Relaxed structures from a DFT study of a Si vacancy near the interface of HfO2 on Si(001)

They can include metastable forms and reference structures, such as a clean host or a free molecule. Learned potentials proposed many of the starting structures, and made any amorphous part.

A periodic cell (H4Hf39O90Si103, charge -1, net moment 1 μB), relaxed in r2SCAN:
236
Lattice="10.8885 0 0 0 10.8885 0 -0.3885 -0.5417 31.6355" pbc="T T T"
O 1.277 9.322 0.159
O 1.142 4.133 0.28
Si 7.599 8.382 0.395
Si 0.125 10.473 0.392
Si 5.324 10.709 0.421
Si 2.369 3.075 0.55
Si 10.827 5.187 0.644
Si 7.388 3.174 0.748
Si 5.782 4.978 0.717
Si 2.346 8.206 0.704
Si 1.19 1.31 1.681
Si 9.281 9.484 1.701
Si 6.477 1.334 1.858
Si 9.251 4.031 1.922
Si 3.924 4.116 1.941
Si 6.64 6.796 1.903
Si 3.88 9.505 1.88
Si 1.085 6.74 1.986
Si 7.956 -0.023 3.129
Si 10.667 2.6 3.149
Si 2.496 0.011 3.187
Si 5.223 8.123 3.241
Si 10.571 8.15 3.216
Si 5.157 2.658 3.3
Si 2.523 5.436 3.301
Si 7.991 5.466 3.305
Si 1.098 9.522 4.54
Si 3.809 1.315 4.648
Si 9.293 1.307 4.561
Si 1.115 4.008 4.558
Si 6.566 4.063 4.595
Si 3.849 6.808 4.648
Si 6.601 9.513 4.553
Si 9.316 6.804 4.672
Si 5.219 -0.045 5.95
Si 10.635 -0.039 5.947
Si 7.935 2.687 5.936
Si 2.451 2.687 5.981
Si 5.202 5.413 5.981
Si 10.674 5.393 5.963
Si 2.451 8.168 5.953
Si 7.918 8.161 5.974
Si 1.089 1.326 7.33
Si 6.563 1.333 7.322
Si 3.822 4.053 7.341
Si 9.272 4.055 7.321
Si 1.13 6.767 7.335
Si 6.559 6.793 7.33
Si 3.833 9.504 7.319
Si 9.285 9.499 7.341
Si 2.468 -0.028 8.68
Si 7.919 -0.028 8.698
Si 5.182 2.683 8.698
Si 10.636 2.707 8.685
Si 2.48 5.416 8.724
Si 7.898 5.419 8.691
Si 5.174 8.127 8.689
Si 10.635 8.116 8.696
Si 9.279 1.355 10.041
Si 1.131 9.476 10.043
Si 6.528 9.493 10.048
Si 3.794 1.336 10.072
Si 1.103 4.05 10.083
Si 6.503 4.083 10.068
Si 9.283 6.743 10.069
Si 3.85 6.769 10.097
Si 5.152 -0.036 11.415
Si 10.686 0.001 11.364
Si 7.932 2.765 11.369
Si 2.482 8.123 11.44
Si 7.861 8.081 11.389
Si 2.433 2.681 11.478
Si 5.112 5.374 11.53
Si 10.645 5.399 11.47
Si 6.489 1.452 12.648
Si 9.257 9.52 12.591
Si 9.329 3.985 12.832
Si 1.175 6.736 12.835
Si 6.542 6.719 12.843
Si 3.822 9.48 12.834
Si 1.039 1.367 12.855
Si 3.653 4.06 12.972
Si 7.912 0.073 13.829
Si 10.625 8.195 13.945
Si 2.481 0.015 14.181
Si 5.191 2.731 14.17
Si 7.973 5.362 14.185
Si 5.159 8.067 14.2
Si -0.082 2.866 14.312
Si 2.277 5.366 14.563
Si 6.671 9.563 15.147
Si 9.24 1.357 15.232
Si 9.501 6.727 15.378
Si 1.102 9.441 15.407
Si 3.942 1.291 15.575
Si 6.593 4.03 15.609
Si 3.907 6.731 15.744
Si 8.167 8.337 16.416
Si 10.326 -0.241 16.502
Si 0.56 5.871 16.475
Si 2.028 7.74 16.73
Si 5.574 -0.024 16.752
Si 7.698 2.28 16.752
Si 3.018 3.059 16.957
Si 5.226 5.222 17.162
O 9.199 9.513 17.177
O 6.635 1.115 17.328
O 7.036 7.672 17.338
O 4.203 3.99 17.754
H 8.392 2.843 17.94
O 0.212 5.144 17.897
O 10.646 0.441 17.982
O 5.056 9.888 17.987
H 2.063 8.213 18.134
O 2.476 2.357 18.347
O 5.883 5.772 18.567
Hf 6.055 8 19.041
Hf 9.296 10.245 19.263
Hf 1.073 1.372 19.415
O 7.789 8.995 19.415
O 1.744 10.29 19.531
O 3.981 7.871 19.568
O -0.224 2.82 19.742
Hf 10.258 4.849 19.75
Hf 3.747 9.982 19.7
O 8.152 0.907 19.848
O 8.775 6.189 19.773
O 4.393 1.052 19.947
O 6.053 3.01 20.036
Hf 4.012 3.172 20.121
O 10.21 8.759 20.238
O 2.547 4.558 20.447
Hf 6.928 4.965 20.414
O 8.625 3.813 20.534
O 5.55 9.711 20.628
O 6.653 7.104 20.733
O 10.549 0.384 20.76
Hf 6.324 0.906 20.755
O 4.89 5.062 21.016
O 2.132 1.955 21.051
Hf 3.407 6.6 21.113
Hf 8.51 7.853 21.138
Hf 9.287 2.05 21.311
O 0.369 5.256 21.425
O 1.575 7.63 21.549
Hf 0.915 9.572 21.453
O 3.002 10.073 21.636
O 7.681 9.919 21.884
O 7.403 1.969 22.144
O 4.094 2.89 22.198
Hf 1.709 3.793 22.222
O 4.505 7.649 22.3
O 9.179 6.324 22.397
O -0.171 2.818 22.536
O 6.968 4.922 22.465
O 5.329 0.499 22.63
Hf 3.284 0.895 22.698
Hf 5.772 9.108 22.734
O 10.198 8.696 22.767
O 3.081 5.42 22.901
Hf 0.203 6.727 22.938
Hf 5.078 4.51 23.179
O 7.476 7.966 23.235
O 1.072 -0.301 23.274
O 9.256 0.776 23.42
O 2.09 2.244 23.646
Hf 8.681 9.752 23.695
O 0.896 5.025 24.004
Hf 7.881 6.007 23.99
Hf 0.261 1.466 24.064
Hf 6.872 1.487 24.052
O 1.675 7.714 24.311
O 6.067 3.239 24.352
O 6.727 10.356 24.422
O 3.351 -0.245 24.455
O 5.771 5.984 24.485
O 5.016 8.589 24.728
O 9.982 6.648 24.807
Hf 2.659 5.976 24.91
O 3.712 4.221 25.066
O 8.582 4.414 25.198
Hf 1.705 9.572 25.225
O 0.292 2.851 25.518
O 5.178 1.348 25.571
Hf 10.552 4.792 25.735
O 8.909 9.606 25.689
O 0.786 0.4 25.785
O 8.033 1.502 25.769
O 7.694 7.034 25.828
Hf 4.833 10.282 25.857
Hf 5.716 7.249 26.068
Hf 4.4 2.978 26.4
O 1.45 5.641 26.509
O 3.696 6.824 26.453
Hf 9.46 7.763 26.543
O 0.398 8.701 26.703
Hf 7.827 3.277 26.829
O 3.103 9.488 26.753
O 5.96 4.163 26.888
O 6.267 9.191 27.031
Hf 8.045 -0.149 27.294
Hf 0.51 1.816 27.342
O 2.537 2.681 27.339
O 9.806 3.372 27.336
O 9.937 5.98 27.484
O 9.858 0.48 27.847
O 4.537 0.323 27.916
O 7.139 1.69 28.021
Hf 2.366 6.659 28.081
O 6.145 6.717 28.092
O 8.944 8.88 28.196
O 1.468 0.212 28.544
O 3.704 5.277 28.644
O 7.854 4.319 28.725
Hf -0.037 9.709 28.683
O 4.759 2.938 28.78
Hf 3.158 9.927 28.771
Hf 5.882 4.875 28.874
Hf 10.12 4.618 29
O 1.676 8.452 28.977
O 0.557 2.97 29.078
O 6.968 -0.465 29.181
Hf 2.532 3.615 29.152
O 1.233 5.362 29.158
O 4.402 8.429 29.219
Hf 6.38 8.464 29.159
Hf 5.674 1.152 29.27
O 7.467 7.354 30.506
O 10.211 10.239 30.499
O 4.426 -0.038 30.624
O 2.763 2.449 30.76
O 5.354 4.863 30.789
H 7.207 2.284 30.901
O 9.773 5.12 30.888
H 2.612 6.976 31.191
O 6.058 9.02 31.588

A periodic cell (H4Hf39O90Si103), relaxed in HSE06:
236
Lattice="10.8885 0 0 0 10.8885 0 -0.3885 -0.5417 31.6355" pbc="T T T"
O 1.315 9.399 0.178
O 1.16 4.177 0.291
Si 7.617 8.42 0.416
Si 0.133 10.516 0.402
Si 5.336 10.73 0.437
Si 2.369 3.106 0.577
Si 10.836 5.22 0.645
Si 5.806 5.003 0.742
Si 2.361 8.263 0.72
Si 7.411 3.212 0.774
Si 1.191 1.355 1.696
Si 9.298 9.528 1.712
Si 6.492 1.37 1.861
Si 9.271 4.076 1.936
Si 3.938 4.156 1.944
Si 6.657 6.837 1.911
Si 3.895 9.549 1.901
Si 1.093 6.788 1.973
Si 7.98 0.029 3.127
Si 2.515 0.068 3.19
Si 10.687 2.655 3.158
Si 5.25 8.173 3.244
Si 10.594 8.198 3.215
Si 5.179 2.705 3.295
Si 2.546 5.498 3.283
Si 8.017 5.519 3.305
Si 1.144 4.076 4.539
Si 1.121 9.577 4.53
Si 6.629 9.569 4.542
Si 3.83 1.374 4.644
Si 9.312 1.364 4.554
Si 6.589 4.116 4.58
Si 3.869 6.866 4.634
Si 9.342 6.857 4.668
Si 5.251 0.017 5.93
Si 10.662 0.024 5.928
Si 7.963 2.75 5.919
Si 10.715 5.458 5.947
Si 2.484 8.236 5.935
Si 2.477 2.761 5.957
Si 5.228 5.475 5.954
Si 7.95 8.224 5.955
Si 1.115 1.403 7.293
Si 6.595 1.397 7.297
Si 3.847 4.125 7.31
Si 9.315 4.114 7.289
Si 1.162 6.847 7.314
Si 6.589 6.857 7.294
Si 3.87 9.572 7.296
Si 9.312 9.569 7.315
Si 2.508 0.068 8.628
Si 5.212 2.756 8.649
Si 7.952 5.493 8.633
Si 7.949 0.037 8.671
Si 10.664 2.763 8.663
Si 2.519 5.5 8.691
Si 5.225 8.203 8.654
Si 10.676 8.21 8.666
Si 3.838 1.415 10.028
Si 9.311 1.402 10.024
Si 1.134 4.129 10.027
Si 6.559 4.153 9.98
Si 9.308 6.838 10.011
Si 3.901 6.855 10.05
Si 1.17 9.6 9.992
Si 6.568 9.567 10.03
Si 7.914 2.793 11.303
Si 2.55 8.272 11.346
Si 5.182 0.04 11.381
Si 10.716 0.068 11.374
Si 2.495 2.792 11.41
Si 5.231 5.469 11.428
Si 10.673 5.497 11.382
Si 7.92 8.17 11.367
Si 9.331 9.546 12.634
Si 6.511 1.495 12.652
Si 9.238 4.135 12.685
Si 1.206 6.903 12.657
Si 1.149 1.451 12.8
Si 3.82 4.152 12.822
Si 6.589 6.821 12.804
Si 3.854 9.591 12.814
Si 7.941 0.099 13.824
Si 10.703 8.191 14
Si 10.606 2.857 14.078
Si 2.485 0.079 14.192
Si 5.205 2.784 14.157
Si 7.982 5.456 14.17
Si 2.517 5.64 14.157
Si 5.187 8.146 14.154
Si 6.757 9.54 15.173
Si 9.215 1.386 15.286
Si 0.759 4.59 15.348
Si 9.725 6.536 15.383
Si 1.192 9.445 15.445
Si 3.91 1.384 15.595
Si 6.573 4.115 15.575
Si 3.834 6.927 15.72
Si 8.307 8.227 16.41
Si 10.387 -0.229 16.491
O 1.504 3.808 16.631
Si 5.614 0.005 16.759
Si 7.671 2.383 16.751
Si 2.889 3.037 17.049
Si 2.124 7.974 17.043
Si 5.111 5.306 17.053
O 9.273 9.489 17.152
O 6.654 1.178 17.283
O 7.134 7.662 17.339
O 4.024 4.119 17.55
H 2.941 9.168 17.59
H 8.372 2.922 17.944
O 10.632 0.491 17.976
O 5.198 9.943 18.057
O 2.585 2.293 18.478
O 5.75 5.823 18.489
Hf 6.029 7.974 18.993
Hf 9.304 10.217 19.218
O 7.778 8.985 19.43
Hf 0.984 1.458 19.47
O 3.928 7.809 19.567
Hf 3.658 9.903 19.621
O 1.676 10.358 19.558
O 8.732 6.072 19.7
O 10.594 2.959 19.8
O 5.986 3.122 19.824
O 8.127 0.842 19.884
O 4.432 0.944 20.076
Hf 4.029 3.07 20.175
O 10.174 8.742 20.232
Hf 6.775 4.919 20.376
O 2.566 4.46 20.489
Hf 9.967 4.8 20.486
O 5.462 9.533 20.638
O 10.5 0.382 20.738
O 6.642 7.064 20.671
Hf 6.32 0.54 20.812
O 8.421 3.708 20.907
O 2.086 1.883 21.11
O 4.845 5.027 21.058
Hf 3.323 6.526 21.095
Hf 8.479 7.822 21.104
Hf 9.174 1.876 21.443
Hf 0.891 9.563 21.427
O 0.602 5.289 21.638
O 1.554 7.646 21.584
O 2.963 9.982 21.589
O 7.575 9.861 21.885
O 7.256 1.765 22.172
O 4.086 2.82 22.243
O 9.254 6.164 22.236
Hf 1.788 3.722 22.303
O 4.459 7.519 22.309
O -0.2 2.807 22.53
O 6.896 4.955 22.477
O 5.248 0.292 22.683
Hf 3.232 0.773 22.688
O 10.135 8.642 22.759
Hf 5.693 8.953 22.771
O 3.09 5.368 22.954
Hf 0.25 6.755 23.026
O 1.07 -0.322 23.245
Hf 5.057 4.489 23.219
O 7.506 7.875 23.178
O 9.28 0.701 23.331
O 2.091 2.16 23.692
Hf 8.622 9.7 23.705
Hf 7.862 5.949 23.989
Hf 0.253 1.44 24.068
Hf 6.716 1.408 24.096
O 0.915 5.002 24.108
O 6.046 3.207 24.392
O 1.664 7.675 24.358
O 3.309 -0.35 24.47
O 5.787 5.929 24.536
O 6.721 10.262 24.461
O 9.929 6.609 24.78
O 4.992 8.506 24.753
Hf 2.653 5.922 24.974
O 3.699 4.18 25.12
O 8.575 4.381 25.195
Hf 1.67 9.538 25.264
O 0.266 2.812 25.529
O 5.093 1.277 25.557
O 7.989 1.456 25.723
O 8.93 9.573 25.672
O 0.742 0.364 25.775
Hf 10.541 4.758 25.759
O 7.684 7.018 25.808
Hf 4.784 10.203 25.881
Hf 5.715 7.188 26.123
Hf 4.376 2.923 26.442
O 3.69 6.783 26.505
O 1.434 5.625 26.565
Hf 9.442 7.728 26.555
O 0.371 8.66 26.729
Hf 7.805 3.238 26.813
O 3.066 9.449 26.783
O 5.941 4.118 26.905
O 6.237 9.133 27.042
Hf 8.029 -0.186 27.278
O 9.782 3.339 27.335
Hf 0.486 1.784 27.354
O 2.514 2.649 27.365
O 9.908 5.945 27.484
O 9.831 0.449 27.842
O 4.516 0.28 27.923
O 7.109 1.642 27.978
Hf 2.357 6.627 28.133
O 6.152 6.677 28.131
O 8.921 8.857 28.183
O 1.44 0.18 28.539
O 7.84 4.267 28.717
O 3.686 5.234 28.691
Hf -0.061 9.686 28.7
O 4.749 2.894 28.785
Hf 3.135 9.899 28.806
Hf 5.868 4.825 28.893
Hf 10.086 4.585 29.009
O 1.654 8.433 28.998
O 0.523 2.943 29.079
O 6.96 -0.492 29.163
Hf 2.491 3.59 29.179
O 1.209 5.331 29.184
O 4.385 8.407 29.231
Hf 6.366 8.441 29.185
Hf 5.666 1.111 29.264
O 7.486 7.388 30.532
O 10.202 10.244 30.507
O 4.429 -0.045 30.628
O 2.745 2.44 30.782
O 5.386 4.852 30.806
H 7.225 2.33 30.925
O 9.763 5.115 30.888
H 2.634 7.046 31.205
O 6.065 9.042 31.602

A periodic cell (H4Hf39O90Si103, charge -1, net moment 1 μB), relaxed in HSE06:
236
Lattice="10.8885 0 0 0 10.8885 0 -0.3885 -0.5417 31.6355" pbc="T T T"
O 1.318 9.387 0.176
O 1.164 4.169 0.292
Si 7.62 8.415 0.414
Si 0.139 10.508 0.399
Si 5.343 10.729 0.44
Si 2.376 3.1 0.576
Si 10.841 5.214 0.647
Si 5.813 4.997 0.742
Si 2.366 8.255 0.723
Si 7.417 3.205 0.777
Si 1.198 1.346 1.696
Si 9.304 9.52 1.713
Si 6.498 1.364 1.867
Si 3.945 4.148 1.945
Si 9.277 4.069 1.94
Si 6.663 6.83 1.912
Si 3.901 9.543 1.902
Si 1.099 6.78 1.978
Si 7.986 0.021 3.132
Si 2.52 0.06 3.195
Si 10.694 2.645 3.16
Si 5.254 8.166 3.248
Si 10.598 8.191 3.221
Si 5.184 2.698 3.301
Si 2.552 5.488 3.288
Si 8.021 5.512 3.31
Si 1.151 4.064 4.544
Si 1.126 9.568 4.538
Si 6.633 9.56 4.548
Si 9.319 1.355 4.561
Si 6.594 4.109 4.588
Si 3.874 6.856 4.64
Si 3.835 1.365 4.65
Si 9.345 6.849 4.675
Si 5.256 0.007 5.939
Si 10.666 0.014 5.938
Si 7.969 2.741 5.927
Si 2.489 8.225 5.943
Si 2.482 2.75 5.967
Si 10.721 5.446 5.95
Si 5.233 5.467 5.965
Si 7.953 8.217 5.964
Si 1.121 1.391 7.306
Si 6.601 1.387 7.307
Si 3.853 4.114 7.322
Si 9.325 4.104 7.297
Si 1.168 6.83 7.318
Si 6.593 6.849 7.307
Si 3.876 9.561 7.306
Si 9.315 9.56 7.328
Si 2.512 0.052 8.642
Si 7.963 5.486 8.64
Si 7.954 0.031 8.689
Si 5.221 2.746 8.662
Si 10.671 2.754 8.675
Si 2.522 5.487 8.703
Si 5.225 8.191 8.672
Si 10.678 8.19 8.67
Si 3.841 1.404 10.04
Si 9.316 1.4 10.042
Si 1.137 4.119 10.047
Si 6.57 4.152 9.987
Si 9.313 6.83 10.029
Si 1.167 9.576 9.995
Si 6.57 9.558 10.045
Si 3.895 6.844 10.068
Si 7.929 2.809 11.322
Si 5.182 0.029 11.397
Si 10.716 0.04 11.373
Si 2.503 2.776 11.427
Si 5.243 5.464 11.435
Si 10.679 5.489 11.405
Si 2.531 8.25 11.37
Si 7.924 8.162 11.385
Si 6.527 1.489 12.648
Si 9.254 4.141 12.726
Si 1.199 6.88 12.705
Si 9.347 9.523 12.656
Si 1.156 1.405 12.794
Si 3.845 4.14 12.826
Si 6.601 6.805 12.823
Si 3.851 9.566 12.825
Si 7.947 0.097 13.818
Si 10.669 8.154 14.048
Si 10.654 2.838 14.067
Si 2.486 0.052 14.206
Si 5.223 2.77 14.158
Si 8.012 5.49 14.21
Si 2.518 5.582 14.171
Si 5.179 8.129 14.166
Si 6.684 9.609 15.165
Si 9.226 1.395 15.268
Si 0.775 4.537 15.377
Si 9.674 6.595 15.519
Si 1.174 9.429 15.461
Si 3.919 1.375 15.595
Si 6.582 4.119 15.568
Si 3.821 6.896 15.732
Si 8.224 8.297 16.347
Si 10.368 -0.226 16.483
O 1.556 3.733 16.636
Si 7.679 2.39 16.736
Si 5.591 0.044 16.753
Si 2.937 2.994 17.061
Si 5.121 5.282 17.068
Si 2.121 7.968 17.065
O 9.219 9.54 17.149
O 6.65 1.201 17.287
O 7.081 7.7 17.319
O 4.064 4.075 17.623
H 2.954 9.172 17.593
H 8.375 2.929 17.934
O 10.633 0.494 17.975
O 5.194 9.982 18.067
O 2.614 2.258 18.498
O 5.781 5.799 18.503
Hf 6.035 7.984 18.979
Hf 9.294 10.218 19.202
Hf 0.98 1.449 19.449
O 7.778 8.977 19.433
O 3.938 7.818 19.567
Hf 3.66 9.909 19.604
O 1.675 10.358 19.559
O 8.718 6.076 19.702
O 10.596 2.957 19.792
O 8.128 0.846 19.884
O 5.998 3.063 19.909
O 4.394 0.957 20.111
Hf 4.013 3.078 20.146
O 10.172 8.748 20.227
Hf 6.778 4.919 20.367
O 2.558 4.473 20.485
Hf 9.975 4.803 20.453
O 5.466 9.57 20.634
O 10.505 0.384 20.736
O 6.637 7.068 20.675
Hf 6.306 0.607 20.799
O 8.436 3.717 20.9
O 4.845 5.035 21.039
O 2.071 1.893 21.107
Hf 3.328 6.537 21.082
Hf 8.474 7.823 21.095
Hf 9.186 1.88 21.435
Hf 0.889 9.565 21.417
O 0.586 5.28 21.637
O 1.548 7.642 21.576
O 2.959 9.982 21.588
O 7.573 9.875 21.889
O 7.275 1.784 22.181
O 4.061 2.844 22.233
O 9.249 6.169 22.237
Hf 1.791 3.721 22.296
O 4.461 7.532 22.301
O -0.194 2.803 22.534
O 6.894 4.955 22.472
O 5.255 0.328 22.681
Hf 3.239 0.788 22.656
Hf 5.697 8.973 22.744
O 10.131 8.641 22.756
O 3.089 5.383 22.946
Hf 0.245 6.755 23.015
Hf 5.051 4.495 23.201
O 7.5 7.88 23.176
O 1.06 -0.335 23.252
O 9.286 0.701 23.332
O 2.096 2.153 23.689
Hf 8.621 9.703 23.692
Hf 7.861 5.955 23.977
Hf 0.258 1.438 24.062
Hf 6.721 1.415 24.091
O 0.916 5.006 24.105
O 6.019 3.205 24.387
O 1.662 7.679 24.35
O 3.317 -0.346 24.453
O 5.786 5.928 24.53
O 6.714 10.271 24.46
O 4.997 8.506 24.744
O 9.931 6.61 24.777
Hf 2.651 5.931 24.962
O 3.69 4.188 25.11
O 8.573 4.383 25.193
Hf 1.676 9.548 25.241
O 0.266 2.815 25.525
O 5.101 1.277 25.564
O 7.991 1.463 25.724
O 8.922 9.576 25.667
O 0.753 0.37 25.777
Hf 10.542 4.762 25.752
O 7.685 7.018 25.803
Hf 4.79 10.203 25.865
Hf 5.717 7.19 26.111
Hf 4.382 2.932 26.422
O 3.692 6.784 26.501
Hf 9.444 7.733 26.544
O 1.434 5.63 26.56
O 0.37 8.669 26.718
Hf 7.811 3.241 26.815
O 3.07 9.452 26.771
O 5.946 4.119 26.902
O 6.24 9.134 27.039
Hf 8.03 -0.184 27.272
Hf 0.492 1.787 27.346
O 9.788 3.343 27.334
O 2.52 2.651 27.357
O 9.911 5.95 27.482
O 9.835 0.451 27.836
O 4.522 0.277 27.922
O 7.117 1.645 27.983
Hf 2.359 6.626 28.124
O 6.151 6.678 28.126
O 8.924 8.858 28.178
O 1.445 0.181 28.536
O 7.843 4.272 28.717
O 3.691 5.235 28.688
Hf -0.058 9.687 28.689
O 4.752 2.895 28.783
Hf 3.138 9.898 28.788
Hf 5.87 4.826 28.89
Hf 10.094 4.589 29.006
O 1.657 8.43 28.986
O 0.53 2.944 29.075
O 6.963 -0.493 29.159
Hf 2.5 3.587 29.172
O 1.215 5.33 29.18
O 4.388 8.411 29.232
Hf 6.369 8.442 29.178
Hf 5.668 1.111 29.262
O 7.487 7.387 30.527
O 10.211 10.235 30.503
O 4.441 -0.04 30.632
O 2.748 2.44 30.779
O 5.393 4.846 30.805
H 7.23 2.322 30.928
O 9.772 5.11 30.887
H 2.637 7.035 31.208
O 6.07 9.04 31.603
